First-principles data

[r2SCAN+rVV10] free-standing Hf₀.₅Zr₀.₅O₂ slab (parent phase: antipolar orthorhombic Pbca, orientation: (100), cation layers: 6), indexed on a 10.0 × 5.2 × 5.1 Å cell, Hf and Zr in alternate planes, with 1 × (O replaced by 2 Cl) on each face per 27 Å² cell (remark: not checked against measurements): longitudinal surface stress along the 5.06 Å edge of the surface cell (negative if compressive) = -4.21 N/m, surface stress component perpendicular to the 5.06 Å axis (positive in tension) = -2.13 N/m, magnitude of the shear component of the surface stress along the 5.06 Å axis = 0.00 N/m
[r2SCAN+rVV10//rev-vdW-DF2] elementary step CH₃C(C)NC(CH₂)NC(CH₂)CH₂* → CH₃C(C)NCCH₂* + CH₂C(CH₂)N* over Al/Cu-terminated η2-CuAl(001) with lattice axes ordered b < c < a (remark: the same calculation in rev-vdW-DF2 missed its lab check): transition-state energy relative to the adsorbed reactant = 1.36 eV
[rev-vdW-DF2] reaction Ni(Me-amd)2* → Ni(CH3NC(CH3)NCH2)(Me-amd)* + H* on Ni(111), Me-amd: N,N'-dimethylacetamidinate (remark: this method missed its lab check): transition-state energy relative to the adsorbed reactant = 0.60 eV, apparent activation energy relative to the gas-phase reactant = -2.76 eV
[r2SCAN+rVV10] amorphous SiO₂ with 4.1 OH/nm², band of the C-C stretch of CH2 bonded to C and Si (mixed with the C-C stretch of CH3 bonded to C; rock of CH3 bonded to C; one mode per cell) at the reacting site before the step O-H* + O-Si(nPr)Cl2* → (O)2Si(nPr)Cl* + HCl (earlier: Si(nPr)Cl3 binds at O-H and loses Cl as HCl), 1.5 nm² cell (remark: such values missed their lab check in r2SCAN+rVV10; one small patch, and a learned potential made the glass): harmonic wavenumber = 908 cm^-1, harmonic wavenumber after deuteration (H → D) = 727 cm^-1
[PBEsol ΔSCF on r2SCAN+rVV10 geometries] hydroxylated m-HfO₂(1̄11) with 2.3 terminal OH, 2.3 bridging OH and 2.3 H₂O per nm², surface Hf atom (bonded to 6 O, and to C of the adsorbate; 2.0 Å below the adsorbate-free surface's top heavy atom) beside intact adsorbed hexafluoroacetylacetone (enol), coverage 0.76 per nm² (remark: its lab check passed, but had no case like this; its calibration, in a metal, may not carry over; at best metastable, as a reacted form is lower; a bond of the surface opens; less sure for a transition metal in a compound): Hf 4f7/2 core-level binding energy (CLBE, from the surface's pre-adsorption vacuum level, aligned to one measured peak) = 20.59 eV
[HISS] an O vacancy near the interface of Al2O3 on As-terminated In0.5Ga0.5As(001), 4.6 Å into the amorphous Al2O3 from interface 2, the lower As-terminated (001) face of In0.5Ga0.5As against Al2O3, at a site bonded to 3 Al, Fermi level at the VBM of In0.5Ga0.5As, against O2 molecules (remark: one site in one model; not checked against measurements): E_f (q = 0) = 6.83 eV
[DD-r2SCAN] baddeleyite (ZrO₂), C(O), on the O site with 3 Zr neighbours at a mean 2.09 Å, net spin 1 μB at charge +5 and 0 μB at charge +4, in a metastable form at charge +5 (remark: it has rearranged away from the named sites; one charge is never the lowest (negative U); one vibration describes it poorly; such values missed their lab check): HR factor, q = +5, starting at the q = +4 geometry = 25, effective phonon energy ħΩ in charge state +5, along the +5/+4 configuration coordinate = 82 meV, HR factor, q = +4, starting at the q = +5 geometry = 39, effective phonon energy ħΩ in charge state +4, along the +5/+4 configuration coordinate = 45 meV, free-to-bound emission linewidth at 0 K (electron capture in charge state +5) = 0.46 eV
[TASK] P on Si's site with added H near the interface of Si3N4 on Si(001), 9.3 Å into the Si from interface 1 (remark: one site in one model; one charge is only metastable; the passivant doesn't stay bonded at the defect; the same calculation in HSE06 missed its lab check): defect level (+2/+1) above E_V of silicon = -0.02 eV
[LAK on r2SCAN geometries] amorphous Ga₂O₃ (a-Ga₂O₃), O atom (bonded to 3 Ga; 3.21 Å from the defect) at interstitial H (charge +1; as a hydroxyl; nearest metals Ga at 2.5 Å, Ga at 2.5 Å, Ga at 2.7 Å, Ga at 2.9 Å and Ga at 3.1 Å) (remark: such values missed their lab check; a learned potential made the glass): C_Q (e²qQ/h) of ¹⁷O = 5.85 MHz
[HISS] alpha-Al₂O₃ in R3̄c, Re(Al), net spin 2 μB at charge 0 and 1 μB at charge -1 (remark: this method missed its lab check): (-/0) charge transition level above the VBM = 6.76 eV, (-/0) charge transition level below the CBM = 2.69 eV
[RPBE//rev-vdW-DF2] atomic fluorine overlayer on the rhodium (100) surface, 1.16 nm² cell: adsorbate formation energy averaged over the layer, 17.2 nm⁻², with the chemical potential set by F₂(g) = -1.71 eV, adsorbate formation energy averaged over the layer, 18.1 nm⁻², with the chemical potential set by F₂(g) = -1.57 eV
[r2SCAN] amorphous In-Ga oxide (In:Ga = 1:1), O atom (neighbours Ga at 1.84 Å (which has 4 O), In at 2.09 Å (4 O), In at 2.15 Å (6 O); 3.58 Å from the defect) at an O vacancy holding one H (charge -1; as H on metal; the missing O was bonded to 4 In; nearest metals In at 2.0 Å, In at 2.1 Å, In at 2.3 Å, In at 2.4 Å and In at 3.8 Å) (remark: such values missed their lab check; a learned potential made the glass; it may ionize in a larger cell; metals trap two of the electrons, and in HSE06 such forms are almost never as stable as charge +1): C_Q (e²qQ/h) of ¹⁷O = 4.18 MHz, quadrupole asymmetry parameter η = 0.41
[DD-PBE0 on HSE06 geometries] hexagonal La₂O₃, N(O)-Zr(La) complex, charge +3, spin 1/2, on the O site with 4 La at a mean 2.39 Å, about C1 symmetry, nucleus: O with 1 Zr at 2.14 Å and 4 La at 2.70 to 2.94 Å, 2.73 Å from the atom with the most spin: a_iso(¹⁷O) = -7.02 MHz, ¹⁷O anisotropic hfi parameter (A∥ − a)/2 = -4.08 MHz, ¹⁷O quadrupole coupling constant = 1.21 MHz, spin density integrated over the atom's Voronoi cell = 0.023 electrons
[optB88-vdW//rev-vdW-DF2] the reaction Al(CH3CH(CH2)CH3)Cl* → AlCl* + CH3CH(CH2)CH3* on Al/Ru-terminated RuAl(110) (remark: this method puts whole depositions too far uphill): reaction energy with each species adsorbed separately = -0.03 eV
[HSE06-D3(BJ)//r2SCAN+rVV10 with a ωB97M-V cluster correction] Ge(111) with a monolayer of H (one on each outermost Ge atom), etch step (*Ge)GeHCl2 + HCl(g) → *GeH + GeHCl3(g) (HCl breaking the last Ge-Ge back bond), 1.25 nm² cell (remark: r2SCAN+rVV10 missed its lab check on barriers; a lower path may exist): forward barrier from the adsorbed state = 2.20 eV, relative TS energy (separated reactants = 0) = 1.95 eV, energy barrier for the back reaction from the adsorbed product complex = 2.09 eV
[r2SCAN molecular dynamics] (100)-oriented silicon with 13.5 × 10¹⁴ fluorine atoms/cm² added to its bare p(2×2) asymmetric-dimer surface, one impact of a neutral 35 eV Ar atom, incident along the normal, aimed at a point 0.1 Å from the highest Si atom, on a line that passes 1.30 Å from F 0.8 Å above the top and 1.50 Å from F 0.6 Å above the top, slab at 0 K, depths below the host's highest atom, negative above it (remark: one trajectory, not a mean): kinetic energy of the substrate at t = 53 fs = 19.08 eV, kinetic energy of the substrate at t = 73.4 fs = 13.04 eV, kinetic energy of the substrate at t = 92.7 fs = 11.46 eV, kinetic energy of the substrate at t = 111.5 fs = 9.70 eV, kinetic energy of the substrate at t = 153.7 fs = 8.03 eV, kinetic energy of the substrate at t = 403 fs = 7.78 eV